DFT results

Crystal	Symmetry	System	Theory	Remark	Result
C18H10Cl2N2O4	P2_1/c	-	rVV10	without LO-TO splitting	highest zone-center phonon 3145 cm⁻¹
Co3PdNi4	C2/m	(100) biaxial strain, ε = +2%	PBEsol	-	longest distance from Pd to its first shell of neighbours 2.587 Å; strain normal to the (100) plane -2.278 %
Sc2Co3Ir3B4	P6/mmm	-	r2SCAN	-	lattice constant a 5.291 Å; lattice constant c 5.795 Å; density 10.48 g/cm³; mean distance to the nearest neighbour 2.211 Å; shortest distance from B to its first shell of neighbours 2.027 Å; longest distance from B to its first shell of neighbours 2.186 Å
NaAg3TiTe4	P-43m	-	SevenNet-l3i5 (machine-learned potential)	without LO-TO splitting	highest zone-center phonon 243 cm⁻¹